DFT results

a-SiO2, 1.4 free OH per square nanometre, ligand transfer O* + WOF4 → O-WOF3* + F*, which hands F to a top Si atom (originally bonded to 4 O), 1.45 nm² cell
functional: r2SCAN+rVV10
remark: one patch of a glass that a learned potential made; the site is in a strained three-membered ring; the surface is metastable, as it has a lower form
length of the newly formed F-Si bond in the product: 1.60 Å
length of the newly formed W-O bond in the product: 1.85 Å